Computed values

Within optB88-vdW//rev-vdW-DF2, the reaction AlHI* → AlI* + H* on Mo(110) (remark: the same calculation in rev-vdW-DF2 missed its lab check; an adsorbate has partly split) is found to have an intrinsic activation energy of the surface step, from the adsorbed reactant of 0.02 eV. Within rev-vdW-DF2, Ru(CH2CHCH) on the (0001) surface of ruthenium (remark: this method missed its lab check) is found to have an energy of formation from Ru(s), CH4(g) and H2(g) of 3.40 eV. a single gas-phase pair of neutral Ir and Pb atoms (energy: CM frame, scattering: classical, potential: repulsive part, state: lowest found) was studied in scalar-relativistic LDA (remark: not checked against measurements), where its momentum-transfer cross section at 100 eV equals 5.94 Å², its momentum-transfer cross section at 300 eV equals 4.00 Å², its momentum-transfer cross section at 1000 eV equals 2.37 Å² and its momentum-transfer cross section at 3000 eV equals 1.37 Å². a Pca2_1 HfO2 (111) slab in vacuum (5 cation layers) (c as the polar axis, uptake of 4 HF per surface in a 45 Å² cell) was studied in r2SCAN+rVV10 (remark: not checked against measurements), where its energy of the parent bulk crystal relative to the bulk monoclinic (P21/c) phase equals 44.8 meV per cation. nitrogen substituting for oxygen in amorphous indium zinc oxide with In:Zn = 1:5 (site-averaged) was studied in DD-PBE0 (remark: a learned potential made the glass; not checked against measurements, and a related check on crystals missed; a single hole may be bound too weakly), where its effective correlation energy U_eff equals -0.29 eV. An iron atom occupying a titanium lattice site (FeTi) in tausonite (SrTiO3) (atoms exchanged with reservoirs of the pure elements) was studied in HSE (remark: a hybrid suits this metal reservoir poorly; not checked against measurements), where its formation energy (E_F = E_g/2) equals 5.51 eV, its preferred defect charge q with the electron chemical potential at mid-gap equals -1 e, its defect formation energy of the +2 charge state for E_F at the valence band edge equals 5.21 eV, its defect formation energy of the +1 charge state for E_F at the valence band edge equals 5.55 eV, its defect formation energy of the -1 charge state for E_F at the valence band edge equals 7.18 eV and its defect formation energy of the -2 charge state for E_F at the valence band edge equals 9.99 eV. GeH4/α-cristobalite SiO2(101) with 4.9 Si–CH3 nm⁻² (adsorbed as the whole molecule, 0.61 per square nanometre) was studied in rev-vdW-DF2//r2SCAN+rVV10 (remark: not checked against measurements), where its E_ad (negative values indicate attraction to the surface) equals -0.15 eV. Within ωB97M-V without VV10//ωB97X-D3(BJ), gaseous Hf(NEtMe)4 (name: tetrakis(ethylmethylamido)hafnium (TEMAH)) is found to have a dipole moment of 0.17 D. Within harmonic transition-state theory on RPBE//rev-vdW-DF2, Al–Me-amd bond scission in Al(Me-amd)(CH3)2* to Al(CH3)2* + Me-amd* on the Al/Co-terminated CoAl(110) slab (Me-amd: N,N'-dimethylacetamidinate) (remark: the barrier may be far too high, as the path may not begin at the reactant's lowest pose) is found to have a log10 of the reverse rate constant in s⁻¹ at 300 °C, per site at unit coverages of 3.8 and a log10 of the reaction probability per gas-surface collision at 300 °C of -14.3. Within LAK on r2SCAN geometries, an O atom (bonded to 2 In, 1 Ga and 1 Zn at 1.97 to 2.22 Å) in a-InGaZnO (In:Ga:Zn = 2:3:1) (quenched structure 2, no defects) (remark: such values missed their lab check; a learned potential made the glass) is found to have a ¹⁷O quadrupolar coupling constant C_Q of -1.70 MHz. Within B2GP-PLYP-D3(BJ)//ωB97X-D3(BJ), gaseous BH2Me (name: methylborane) is found to have a vertical IP of 11.93 eV and an adiabatic IP of 10.83 eV. GeH2Cl2 → GeHCl2 + H (gas phase) was studied in ωB97M-V//ωB97X-D3(BJ) (remark: not checked against measurements), where its BDE at 0 K equals 3.38 eV. The reaction O-Zr(NEtMe)3* + H2O → O-Zr(NEtMe)2(OH)* + HNEtMe (co-reactant's ligand exchange; following O-H* + Zr(NEtMe)4 → O-Zr(NEtMe)3* + HNEtMe; the grafted Zr is bonded to one O and one OH of the surface) on amorphous InGaZnO4 with 6.9 OH/nm² (lateral cell area of 1.16 nm²) was studied in RPBE//r2SCAN+rVV10 (remark: not checked against measurements; one patch of a glass that a learned potential made), where its adsorption energy of the reactant before it reacts (negative values mean binding) equals 0.54 eV, its reaction energy after desorption of the gaseous product, relative to the separated reactants equals -1.15 eV, its overall reaction energy at the best site found, separated reactants to separated products equals -1.65 eV, its reaction energy from separated reactants to adsorbed products, before desorption equals -0.55 eV and its E_des of the gaseous product equals -0.61 eV. Si-H bond cleavage in SiH(SiH3)2-H (Si cluster model) by aqueous HCl (1 M pre-complexed etchant, +3 explicit H2O, direct reaction, no adduct formed) was studied in ωB97M-V/SMD//B3LYP-D4 (remark: this method missed its lab check), where its maximum Gibbs energy rise from the reactants or any minimum to a later transition state at 25 °C equals 106.0 kJ/mol and its log10 of the Eyring rate constant per bond (s⁻¹) at 25 °C and 1 M preassociated etchant equals -5.8. the Si-O bond-breaking reaction between the SiON model cluster Si(NHSiH3)2(OH)-OSiH3 and water in aqueous solution (3 additional explicit water molecules, pure water, associative mechanism) was studied in ωB97M-V/C-PCM//B3LYP-D4 (remark: this method missed its lab check; in ωB97M-V/SMD it lies below a neighboring minimum, so is no barrier from that side), where its relative Gibbs free energy of TS1 (Si-O bond forming and 2 H transfers, 25 °C, separated reactants set to zero) equals 92.1 kJ/mol and its Gibbs free energy ΔG at 25 °C of the second transition state, in which the Si–O bond breaks and H is transferred, referenced to infinitely separated reactants equals 95.1 kJ/mol. an intermediate of the gas-phase ligand exchange ScCl3 + AlH(CH3)2 → ScHCl2 + Al(CH3)2Cl (singlet, with both the old and the new bonds) was studied in PBE0-D3(BJ)//ωB97X-D3(BJ) (remark: not checked against measurements), where its enthalpy relative to the separated reactants at 298 K equals -159.1 kJ/mol.